Simulation summary

cubic Co2MnMo in No. 225 was studied in DFT (r2SCAN), where its mean Bader charge on molybdenum atoms equals 0.42 e, its mean Bader charge on manganese atoms equals 0.48 e and its mean Bader charge on cobalt atoms equals -0.45 e.